Computed values

DFT-r2SCAN predicts that Ca4MgS5 (space group Immm) has a hole mass (along b) of 0.74 m_e, a hole mass (along a) of 1.1 m_e and a hole mass (along c) of 1.1 m_e.
r²SCAN+rVV10 gives Cs2Pd3S4 (space group P63/mmc) a hole mass (in the ab plane) of 7.8 m_e and a hole mass (along c) of 41 m_e.
r²SCAN+U predicts that CoAcSbO$_6$ (space group C2) has a hole mass (at 20° from c) of 3.5 m_e, a hole mass (along b) of 5.0 m_e and a hole mass (at 20° from the normal to the bc plane) of 12 m_e.
DFT-r2SCAN gives RbN$_2$H$_6$F (space group C2/c) a hole mass (at 10° from [10−1]) of 1.8 m_e, a hole mass (along b) of 5.7 m_e and a hole mass (at 17° from [101]) of 6.7 m_e.
r²SCAN+rVV10 gives GdBr2Cl (space group C2/m) a hole mass (at 4° from [101]) of 0.89 m_e, a hole mass (along [10−1]) of 5.3 m_e and a hole mass (along b) of 7.4 m_e.
DFT-r2SCAN gives NpPb$_2$Ag$_2$O$_6$ (space group C2/m) a hole mass (at 7° from c) of 38 m_e.
DFT-r2SCAN gives PbTlF$_3$ (space group R3c) a hole mass (in the ab plane) of 2.1 m_e and a hole mass (along c) of 2.9 m_e.
r²SCAN+rVV10 predicts that RbBrCl (space group I4/mmm) has a hole mass (in the ab plane) of 5.7 m_e and a hole mass (along c) of 1.1 m_e.
DFT-r2SCAN predicts that Rb$_2$Pt(H$_2$O$_2$)(CN)$_4$ (space group C2/c) has a hole mass (along c) of 0.19 m_e.
r²SCAN+rVV10 predicts that C$_{10}$H$_8$N$_2$O$_3$S (space group P$\bar{1}$) has a hole mass (at 3° from [110]) of 3.6 m_e, a hole mass (at 6° from the normal to the ab plane) of 8.3 m_e and a hole mass (at 7° from [1−10]) of 36 m_e.
r²SCAN+rVV10 gives KPbBiCl6 (space group P-31c) a hole mass (in the ab plane) of 2.9 m_e and a hole mass (along c) of 1.9 m_e.
DFT-r2SCAN predicts that Ca$_4$PNSe (space group Cmcm) has a hole mass (along c) of 0.44 m_e, a hole mass (along a) of 0.47 m_e and a hole mass (along b) of 1.1 m_e.